## B2CuPt2 (I4/mmm, #139)
r²SCAN results
absorptive part of the interband relative permittivity at 0.5 eV: 11
absorptive part of the interband relative permittivity at 0.75 eV: 18
absorptive part of the interband relative permittivity at 1 eV: 5.7
absorptive part of the interband relative permittivity at 1.25 eV: 5.9
absorptive part of the interband relative permittivity at 1.5 eV: 12
absorptive part of the interband relative permittivity at 2 eV: 19

## Y3ReC3 (Cmcm)
r²SCAN results
V$_{zz}$(Re): 45.4 ×10²¹ V/m²
EFG asymmetry parameter η at the Re site: 0.90
Re NQCC (absolute value): 2132 MHz
frequency of the uppermost Re NQR line: 574 MHz

## La4Rh3Pd (Pmm2)
r²SCAN results
CIE L*: 80
colour parameter a*: -2
b* value: 2
C*: 3

## Al2 Hf2 Ir2 Mg1 Mn1 (No. 115)
r²SCAN results
density of states at the Fermi level with spin-orbit coupling: 0.17 per eV per atom
cohesive energy with SOC: 5.33 eV/atom

## barium lutetium ruthenium oxide Ba$_2$LuRuO$_6$ (No. 225)
r²SCAN results
magnetization M: 0.0 μB/atom

## magnesium platinum germanide Mg$_2$Pt$_2$Ge (No. 15)
r²SCAN results
C$_{11}$: 218 GPa
C$_{12}$: 87.0 GPa
C$_{13}$: 73.1 GPa
C$_{22}$: 132 GPa
C$_{23}$: 78.3 GPa
C$_{33}$: 106 GPa

## Pa2Se4I (Ima2)
HSE results
largest unsigned sphere-projected magnetic moment among protactinium sites: 0.93 μB

## N3 S1 Y4 (No. 194)
r²SCAN results
enthalpy of formation: -2.0 eV/atom

## cobalt nickel phosphide CoNi$_2$P (No. 62)
r²SCAN results
Co 3d partial density of states at the Fermi level per eV per Co atom: 0.50
Ni 3d partial density of states at the Fermi level per eV per Ni atom: 0.32
P 3p partial density of states at the Fermi level per eV per P atom: 0.19

## C$_{15}$H$_{16}$O$_2$S (No. 2)
r²SCAN+rVV10 results
enthalpy of formation: -0.2 eV/atom

## rubidium indium bromide RbInBr$_6$ (No. 1)
r²SCAN+rVV10 results
average electron effective mass: 1.10 m₀

## calcium zinc tin oxide Ca$_2$ZnSnO$_5$ (No. 36)
r²SCAN results
V$_{zz}$(Zn): 1.90 ×10²¹ V/m²
EFG asymmetry parameter η at the Zn site: 0.84
Zn NQCC (absolute value): 5.61 MHz
frequency of the uppermost Zn NQR line: 1.52 MHz
V$_{zz}$(Sn): -8.97 ×10²¹ V/m²
EFG asymmetry parameter η at the Sn site: 0.90

## Ba3TaP3O (Pnma)
r²SCAN+rVV10 results
calculated lowest direct bandgap: 1.40 eV
calculated energy gap including spin-orbit interaction: 1.37 eV

## ilmenite-type sodium bismuthate(V)
r²SCAN results
C$_{11}$: 166 GPa
C$_{12}$: 83.2 GPa
C$_{13}$: 27.1 GPa
C$_{33}$: 76.7 GPa
C$_{44}$: 21.0 GPa
C$_{14}$: 4.1 GPa

## potassium bismuth neptunium sulfide K$_4$BiNp$_3$S$_8$ (No. 166)
r²SCAN+rVV10 shifted to the HSE06 gap results
calculated absorption edge offset above E$_g$: 0.03 eV
direct absorption onset at α = 10 μm⁻¹: 1.89 eV
direct absorption coefficient at 589 nm: 16 per μm
limiting efficiency of a 0.5-micrometre-thick solar cell based on the direct absorption spectrum: 29.0 %

## TiRuPdAl intermetallic (No. 99)
r²SCAN results
volume per atom: 14 Å^3/atom

## ScHfZnAl intermetallic (No. 216)
r²SCAN results
CIE L*: 79
colour parameter a*: 2
b* value: 1
C*: 3

## PdF3 (R-3c)
r²SCAN results
site-averaged Pd spin moment (incl. induced contributions): 0.99 μB

## TlFe2AuI8 (C2/m)
r²SCAN+U+rVV10 results
calculated lowest direct bandgap: 0.65 eV
calculated energy gap including spin-orbit interaction: 0.43 eV

## Zr$_8$Rh$_3$Ag intermetallic (No. 123)
r²SCAN results
CIE L*: 81
colour parameter a*: -1
b* value: 2
C*: 3

## B1 O12 S3 Y1 (No. 15)
r²SCAN results
conduction-band density-of-states effective mass: 9.2 m₀
effective density of states in the conduction band at room temperature: 7.1e+20 per cm³
energy difference between the first and second conduction bands: 0.00 eV
hole eff. mass: 26 m₀
valence-band density-of-states effective mass: 17 m₀
effective DOS N$_v$ (T = 300 K): 1.8e+21 per cm³

## Hf2Co2Pt2ZnAl (P-4m2)
r²SCAN results
shortest Hf–Pt distance: 2.68 Å
shortest Pt–Al distance: 2.68 Å
shortest Hf–Co distance: 2.70 Å
shortest Co–Zn distance: 2.71 Å

## cesium calcium copper chloride Cs$_2$CaCuCl$_6$ (No. 139)
r²SCAN+rVV10 shifted to the HSE06 gap results
refractive index extrapolated to infinite wavelength: 1.76
high-frequency dielectric constant: 3.09
optical constant n at 589 nm: 1.81
double refraction at long wavelengths: 0.038
birefringence at a wavelength of 589 nm: 0.046
direct absorption onset at α = 1 μm⁻¹: 2.62 eV

## CaCu5-type LaNi5 (P6/mmm)
r²SCAN results
logarithmic volume derivative of the magnetic moment: 1.29
B: 146 GPa
experimental value: bulk modulus 127 GPa (hexagonal)